* Ti at the coincidence interface of Ir(111) with Ti(0001), 1 solute per 1.02 nm², 16:13 surface unit cell match, twist angle 13.9°, Ti strain 2.7% and 2.7%: r²SCAN (remark: not checked against measurements; an idealized interface, with no sites tried inside the Ti; the interface's composition is only metastable; the conductor would break within itself first) ΔE_seg at the Ti fracture surface, referenced to the substitutional solute in bulk Ir (< 0 favors segregation) 3.74 eV